We ran RPBE on La2Rh2Cd [P4/mbm] and found that its atomic volume is 24.3 A^3/atom.
We ran PBE on GdPt2AgZn2 [Imm2] and found that its total magnetic moment per atom is 1.18 μ_B/atom.